According to r²SCAN, Zn4Cd2SeS5 [P1] has an a-axis lattice constant of 6.826 Å, a lattice constant b of 6.828 Å, a unit-cell parameter c of 6.861 Å, a mass per unit volume of 4.594 g/cm3, a mean nearest-neighbor separation of 2.374 Å and a shortest center-to-vertex distance in the S coordination polyhedron of 2.321 Å.
According to HSE06, HgZnTe2 [I-42d] (at 4.5 GPa) has an a-axis lattice constant of 6.185 Å, a unit-cell parameter c of 12.29 Å, a mass per unit volume of 7.363 g/cm3, a mean nearest-neighbor separation of 2.632 Å, a shortest center-to-vertex distance in the Te coordination polyhedron of 2.589 Å and a maximum first-shell Te–neighbour separation r_max of 2.761 Å.
At the r²SCAN level, Al3In2As5 [I-4m2] shows an a-axis lattice constant of 4.130 Å, a unit-cell parameter c of 29.24 Å, a mass per unit volume of 4.562 g/cm3 and a mean nearest-neighbor separation of 2.501 Å.
According to r²SCAN, spinel trisilicon tetranitride has an a-axis lattice constant of 7.731 Å, a mass per unit volume of 4.033 g/cm3, a mean nearest-neighbor separation of 1.803 Å, a shortest center-to-vertex distance in the N coordination polyhedron of 1.773 Å and a maximum first-shell N–neighbour separation r_max of 1.877 Å. Experimentally, Si3N4 (Fd-3m) has a = 7.8 Å (γ, powder, X-ray diffraction) and a density of 3.93 g/cm³ (γ, powder, X-ray density, X-ray diffraction).
At the r²SCAN level, Hf6CNO [P312] shows an a-axis lattice constant of 5.608 Å, a unit-cell parameter c of 5.136 Å, a mass per unit volume of 13.21 g/cm3, a mean nearest-neighbor separation of 2.250 Å, a shortest center-to-vertex distance in the O coordination polyhedron of 2.291 Å and a maximum first-shell O–neighbour separation r_max of 2.291 Å.
According to r²SCAN, Au2RbCs [P4/mmm] has an a-axis lattice constant of 4.194 Å, a unit-cell parameter c of 8.343 Å, a mass per unit volume of 6.928 g/cm3 and a mean nearest-neighbor separation of 3.586 Å.
According to r²SCAN, Zn3MgSe4 [Pm] has an a-axis lattice constant of 6.642 Å, a lattice constant b of 4.048 Å, a unit-cell parameter c of 7.030 Å, a mass per unit volume of 4.712 g/cm3, a mean nearest-neighbor separation of 2.465 Å and a conventional unit cell angle β of 90.03 degrees.
According to r²SCAN, Mo2Ti3Si2C7 [R3m] (-0.75% (0001) biaxial strain) has an a-axis lattice constant of 3.194 Å, a unit-cell parameter c of 57.62 Å, a mass per unit volume of 4.657 g/cm3, a mean nearest-neighbor separation of 1.960 Å, a shortest center-to-vertex distance in the Ti coordination polyhedron of 1.998 Å and a maximum first-shell Ti–neighbour separation r_max of 2.104 Å.